DFT results

Within LDA, Ni substituting for As in Cu3AsS4 (space group I-42m) (1 in 5) (remark: doubtful: it includes the strain energy of another functional's geometry) is found to have a substitution energy of -0.35 eV.
a (101)-oriented tetragonal Ba4SrZn5 surface (space group #123) (11.6 Å thick) was studied in LDA, where its work function equals 1.78 eV.
Within vdW-DF-cx, a neutral Ta vacancy (site 2 of 3) in Ta5Nb6Pd (space group Immm) (24-atom cell, from the pure elements) (remark: doubtful: it includes the strain energy of another functional's geometry) is found to have a formation energy of 2.84 eV.
Within r2SCAN+SOC, RuPtNi2Al4 (space group P4/mmm) is found to have a density of states within about 0.4 eV of the Fermi level of 0.366 states/eV per atom.
Within r2SCAN+D3(BJ)-ATM, the (101) surface of HfO2 (space group P42/nmc) (5.8 Å film) is found to have a surface energy of 1.41 J/m².
Within r2SCAN+SOC, neutral interstitial Zr (Zr(i)) in tetragonal Hf2ZrRh (space group #123) (32-atom simulation cell) is found to have a density of states within about 0.4 eV of the Fermi level of 0.897 states/eV per atom.
A Ge atom occupying a Sb lattice site (GeSb) (site 3 of 4) in a sheet of In2Sb4Se4Te5 (Ge doping level: 25%) was studied in optB88-vdW (remark: doubtful), where its work function equals 5.27 eV.
Within SCAN+rVV10, NiAs-type NbS is found to have a density of states within about 0.4 eV of the Fermi level of 0.604 states/eV per atom.
Within TM, a neutral Al-on-In antisite (AlIn) (next to 2 As and 2 P) in orthorhombic In3Al3P2As4 (space group #21) (pure-element reservoirs, 24-atom supercell) (remark: doubtful: it includes the strain energy of another functional's geometry) is found to have a formation energy of -0.40 eV.
A Se atom occupying a Si lattice site (SeSi) in antifluorite Mg2Si (1-in-16 replacement) was studied in vdW-DF (remark: doubtful: it includes the strain energy of another functional's geometry), where its substitution energy equals -0.81 eV.
a (100)-oriented tetragonal BaSrW2O8 surface (space group #119) (3.9 Å thick) was studied in HISS+SOC (remark: doubtful: it includes the strain energy of another functional's geometry), where its surface energy equals 0.33 J/m².
Within HSEsol, a (010)-oriented monoclinic In3GaPAs3 surface (space group #8) (4.2 Å thick) is found to have an electron affinity of 3.42 eV.
GeSb2Te4 (space group R3m) was studied in sX-LDA, where its calculated widest gap near the Fermi level equals 0.312 eV and its calculated gap between filled and empty levels equals 0.312 eV.
The neutral Ge vacancy (VGe) (site 4 of 5) in monoclinic Sn4SiGe5 (space group #8) (pure-element reservoirs, 30-atom supercell) was studied in HSE06 (remark: doubtful: it includes the strain energy of another functional's geometry), where its formation energy equals 1.60 eV.
tetragonal CoNiCu3Al5 (space group #99) was studied in r2SCAN+rVV10, where its density of states within about 0.4 eV of the Fermi level equals 0.202 states/eV per atom, its spin polarisation near the Fermi level equals 8.82 % and its largest spin moment on one atom equals 0.862 μB.
The neutral Au vacancy (VAu) (site 4 of 4) in triclinic Pd2Au8Al (space group #2) (pure-element reservoirs, 33-atom supercell) was studied in HSE06 (remark: doubtful: it includes the strain energy of another functional's geometry), where its formation energy equals 0.54 eV.